Mn2Cd5Ga (Pbam) was studied in DFT-HSE06, where its computed band-gap energy equals 0.0 eV.
VMoNi14 (Imm2, #44) was studied in DFT-HSE06 (remark: doubtful: it includes the strain energy of another functional's geometry), where its E_f equals 0.2 eV atom⁻¹.
Within DFT (LDA), WTe3 (Cmcm, #63) is found to have an atomic volume of 24 Å³/atom.
WRu6Al5 (Cmmm, #65) was studied in PET-OMat-S (machine-learned potential), where its bulk elastic modulus equals 218 GPa.
LiAgPbSe2 (P2/c) was studied in BEEF-vdW (remark: doubtful: it includes the strain energy of another functional's geometry), where its E_f equals -0.6 eV atom⁻¹.
Within DFT-r2SCAN, PtB (I4/mmm, #139) (+3.6% shear strain between [110] and [001]) is found to have a mean NN distance of 1.934 Å, a shortest center-to-vertex distance in the B coordination polyhedron of 1.708 Å and a d_max from B to its first coordination shell of 1.708 Å.
Within HSE06+D3, Bi4As2Se3 (P-3m1, #164) (+1.5% uniaxial strain along [1-100], other dimensions held) is found to have a computed direct gap E_g,dir of 0.763 eV, a strain-induced change in total energy of 1.862 meV/atom and a uniaxial normal stress (compression negative) of 1.457 GPa.
Ba2PbS3 (P-3m1) was studied in r2SCAN+D3(BJ) (remark: doubtful), where its directionally averaged hole effective mass (harmonic mean) equals 0.531 m0.